Simulation summary

PBEsol gives NbAs (niobium arsenide) [I4_1md] (uniaxial [001] strain of +2.4%) an energy relative to the unstrained structure of 4.732 meV atom⁻¹ and a uniaxial stress (+ tensile, − compressive) of 3.707 GPa.
CHGNet 0.3.0 (machine-learned potential) predicts that MAX-phase V2GaN (uniaxial [0001] strain of -2%) has an energy relative to the unstrained structure of 1.656 meV atom⁻¹ and a uniaxial stress (+ tensile, − compressive) of -1.474 GPa.
PET-OMat-S (machine-learned potential) gives Cs2CuInBr6 (cesium copper indium bromide) [I4/mmm] (ε_biax = -0.75% in the (110) plane) an energy relative to the unstrained structure of 0.365 meV atom⁻¹ and a mean in-plane normal stress in the tension-positive convention of -0.226 GPa.
PET-OMat-S (machine-learned potential) gives Ge5Si2C [P3m1] (ε_biax = +0.5% in the (0001) plane) an energy relative to the unstrained structure of 0.523 meV atom⁻¹ and a mean in-plane normal stress in the tension-positive convention of 0.833 GPa.
PET-OMat-S (machine-learned potential) gives ordered ZnSe0.5S0.5 [P3m1] (uniaxial [11-20] strain of +2%) an energy relative to the unstrained structure of 2.149 meV atom⁻¹ and a uniaxial stress (+ tensile, − compressive) of 1.540 GPa.
GFN1-xTB (tight binding) predicts that Ga4Al2P3As3 [Cm] (+3% uniaxial strain along [010], other dimensions held) has an energy relative to the unstrained structure of 6.730 meV atom⁻¹ and a uniaxial stress (+ tensile, − compressive) of 3.105 GPa.
PET-OMat-S (machine-learned potential) predicts that SnGeSi4N8 [Pm] (-2% biaxial strain in the (001) plane) has an energy relative to the unstrained structure of 9.559 meV atom⁻¹ and a mean in-plane normal stress in the tension-positive convention of -6.612 GPa.
PET-MAD-S 1.6 (machine-learned potential) gives CuZnAs (copper zinc arsenide) [F-43m] (ε_biax = +2% in the (001) plane) an energy relative to the unstrained structure of 2.076 meV atom⁻¹ and a mean in-plane normal stress in the tension-positive convention of 0.932 GPa.
HSE06 predicts that CdMgSn2O6 (cadmium magnesium tin oxide) [R3] (ε_biax = -1.2% in the (11-20) plane) (remark: doubtful: it includes the strain energy of another functional's geometry) has an energy relative to the unstrained structure of -2.874 meV atom⁻¹.
MACE-MPA-0 (machine-learned potential) gives rutile-type CaBr2 [P4_2/mnm] (uniaxial [110] strain of +1%) an energy relative to the unstrained structure of 0.419 meV atom⁻¹ and a uniaxial stress (+ tensile, − compressive) of 0.386 GPa.
PET-MAD-S 1.6 (machine-learned potential) predicts that ordered Hf0.5Zr0.5N [P-6m2] (ε_biax = -1.2% in the (0001) plane) has an energy relative to the unstrained structure of 5.474 meV atom⁻¹ and a mean in-plane normal stress in the tension-positive convention of -6.284 GPa.
EAM (force field) gives intermetallic Ni2PtPd [C2/m] (ε_biax = -2% in the (001) plane) an energy relative to the unstrained structure of 7.117 meV atom⁻¹ and a mean in-plane normal stress in the tension-positive convention of -4.560 GPa.